interface of Ge with Si₀.₄₆₈₇₅Ge₀.₅₃₁₂₅ on a (001) Si₀.₇₅Ge₀.₂₅ substrate
functional: HSE06 + SOC
electron barrier from the first layer into the second: -0.201 eV
hole barrier from the first layer into the second: 0.496 eV
calculated first layer's gap: 0.583 eV
calculated second layer's gap: 0.879 eV

interface of Ge with Si₀.₉₆₈₇₅Ge₀.₀₃₁₂₅ on a (001) Ge substrate
functional: HSE06 + SOC
electron barrier from the first layer into the second: -0.748 eV
hole barrier from the first layer into the second: 0.492 eV
calculated first layer's gap: 0.716 eV
calculated second layer's gap: 0.460 eV

interface of In₀.₁₈₇₅Al₀.₇₅Ga₀.₀₆₂₅As with Al₀.₆₂₅Ga₀.₃₇₅As₀.₈₁₂₅P₀.₁₈₇₅ on a (001) GaAs substrate
functional: HSE06 + SOC
electron barrier from the first layer into the second: 0.0272 eV
hole barrier from the first layer into the second: 0.0549 eV
calculated first layer's gap: 1.84 eV
calculated second layer's gap: 1.92 eV

SrHfO3/PbZr0.5Hf0.5O3 on LaInO3(001)
functional: a dielectric-dependent hybrid + SOC
remark: this method failed a lab check: barrier for electrons
electron barrier from the first layer into the second: -1.68 eV

interface of AlP with AlAs on a (110) GaAs₀.₅P₀.₅ substrate
functional: HSE06 + SOC
electron barrier from the first layer into the second: 0.140 eV
hole barrier from the first layer into the second: -0.612 eV
calculated first layer's gap: 2.17 eV
calculated second layer's gap: 1.70 eV

interface of K₀.₅Na₀.₅TaO₃ with LaScO₃ on a (001) LaScO₃ substrate
functional: a dielectric-dependent hybrid + SOC
remark: this method failed a lab check: barrier for electrons
electron barrier from the first layer into the second: 2.41 eV

interface of InAs with In₀.₈₁₂₅Al₀.₁₈₇₅As₀.₁₂₅P₀.₈₇₅ on a (001) In₀.₇₅Al₀.₂₅As substrate
functional: HSE06 + SOC
electron barrier from the first layer into the second: 0.651 eV
hole barrier from the first layer into the second: 0.412 eV
calculated first layer's gap: 0.316 eV
calculated second layer's gap: 1.38 eV

interface of β-Al₀.₂₅Ga₁.₇₅O₃ with β-Al₁.₅In₀.₅O₃ on a (001) β-Al₀.₇₅Ga₁.₂₅O₃ substrate
functional: a dielectric-dependent hybrid + SOC
electron barrier from the first layer into the second: 0.526 eV
calculated first layer's gap: 5.41 eV
calculated second layer's gap: 6.15 eV

In0.5Ga0.5P/AlAs on GaAs(001)
functional: HSE06 + SOC
electron barrier from the first layer into the second: -0.0532 eV
hole barrier from the first layer into the second: 0.0846 eV
calculated first layer's gap: 1.94 eV
calculated second layer's gap: 1.97 eV

interface of In₀.₅Ga₀.₅As with In₀.₄₃₇₅Al₀.₁₈₇₅Ga₀.₃₇₅As₀.₅Sb₀.₅ on a (001) InP substrate
functional: HSE06 + SOC
electron barrier from the first layer into the second: 0.461 eV
hole barrier from the first layer into the second: -0.474 eV
calculated first layer's gap: 0.652 eV
calculated second layer's gap: 0.639 eV

interface of CdSe with CdTe on a (110) CdSe₀.₅Te₀.₅ substrate
functional: HSE06 + SOC
electron barrier from the first layer into the second: 0.870 eV
hole barrier from the first layer into the second: -0.772 eV
calculated first layer's gap: 1.13 eV
calculated second layer's gap: 1.22 eV

Zn0.5Cd0.5Se/Zn0.5625Cd0.3125Mg0.125Se0.375Te0.625 on InP(001)
functional: HSE06 + SOC
electron barrier from the first layer into the second: 0.563 eV
hole barrier from the first layer into the second: -0.681 eV
calculated first layer's gap: 1.75 eV
calculated second layer's gap: 1.63 eV

interface of In₀.₉₃₇₅Al₀.₀₆₂₅As₀.₈₇₅Sb₀.₁₂₅ with In₀.₅₆₂₅Al₀.₄₃₇₅As₀.₅₆₂₅Sb₀.₄₃₇₅ on a (001) GaSb substrate
functional: HSE06 + SOC
electron barrier from the first layer into the second: 0.664 eV
hole barrier from the first layer into the second: -0.0178 eV
calculated first layer's gap: 0.250 eV
calculated second layer's gap: 0.896 eV

Zn0.0625Cd0.9375Se/Cd0.5625Mg0.4375Se on Zn0.125Cd0.875Se(001)
functional: HSE06 + SOC
electron barrier from the first layer into the second: 0.466 eV
hole barrier from the first layer into the second: 0.332 eV
calculated first layer's gap: 1.41 eV
calculated second layer's gap: 2.21 eV

interface of Sr₀.₅Pb₀.₅Sn₀.₇₅Ti₀.₂₅O₃ with PbSn₀.₇₅Ti₀.₂₅O₃ on a (001) KNbO₃ substrate
functional: a dielectric-dependent hybrid + SOC
remark: this method failed a lab check: barrier for electrons
electron barrier from the first layer into the second: -0.510 eV

interface of CdS₀.₅Se₀.₂₅Te₀.₂₅ with Zn₀.₆₂₅Mg₀.₃₇₅S₀.₁₈₇₅Te₀.₈₁₂₅ on a (001) CdSe substrate
functional: HSE06 + SOC
electron barrier from the first layer into the second: 0.955 eV
hole barrier from the first layer into the second: -0.241 eV
calculated first layer's gap: 1.38 eV
calculated second layer's gap: 2.09 eV

interface of GaP with In₀.₃₇₅Al₀.₃₁₂₅Ga₀.₃₁₂₅P on a (110) In₀.₃₇₅Al₀.₃₁₂₅Ga₀.₃₁₂₅P substrate
functional: HSE06 + SOC
electron barrier from the first layer into the second: -0.00678 eV
hole barrier from the first layer into the second: 0.293 eV
calculated first layer's gap: 1.89 eV
calculated second layer's gap: 2.18 eV

Mg0.25Zn0.75O/ZnO on Cd0.1875Zn0.8125O(0001)
functional: HSE06 + SOC
electron barrier from the first layer into the second: -0.360 eV
calculated first layer's gap: 3.04 eV
calculated second layer's gap: 2.47 eV

interface of Ge₀.₉₃₇₅Sn₀.₀₆₂₅ with AlAs on a (110) Ge substrate
functional: HSE06 + SOC
remark: this method failed a lab check: barrier for electrons
electron barrier from the first layer into the second: 0.0832 eV

In0.125Al0.75Ga0.125As/Al0.375Ga0.625As on GaAs0.9375Sb0.0625(001)
functional: HSE06 + SOC
electron barrier from the first layer into the second: 0.0211 eV
hole barrier from the first layer into the second: -0.183 eV
calculated first layer's gap: 1.91 eV
calculated second layer's gap: 1.75 eV

In0.375Ga0.625As/In0.4375Al0.5625As on In0.375Ga0.625As(001)
functional: HSE06 + SOC
electron barrier from the first layer into the second: 0.569 eV
hole barrier from the first layer into the second: 0.296 eV
calculated first layer's gap: 0.743 eV
calculated second layer's gap: 1.61 eV

Al0.1875Ga0.8125Sb/AlSb on InAs(001)
functional: HSE06 + SOC
electron barrier from the first layer into the second: 0.242 eV
hole barrier from the first layer into the second: 0.367 eV
calculated first layer's gap: 0.810 eV
calculated second layer's gap: 1.42 eV

interface of In₀.₁₈₇₅Al₀.₈₁₂₅As₀.₂₅Sb₀.₇₅ with GaAs₀.₁₂₅Sb₀.₈₇₅ on a (110) InAs substrate
functional: HSE06 + SOC
electron barrier from the first layer into the second: -0.544 eV
hole barrier from the first layer into the second: -0.427 eV
calculated first layer's gap: 1.43 eV
calculated second layer's gap: 0.459 eV

interface of In₀.₃₁₂₅Al₀.₆₈₇₅As₀.₆₈₇₅P₀.₁₈₇₅Sb₀.₁₂₅ with InAs₀.₃₇₅P₀.₆₂₅ on a (001) In₀.₅₆₂₅Al₀.₄₃₇₅As substrate
functional: HSE06 + SOC
electron barrier from the first layer into the second: -0.711 eV
hole barrier from the first layer into the second: 0.0567 eV
calculated first layer's gap: 1.61 eV
calculated second layer's gap: 0.953 eV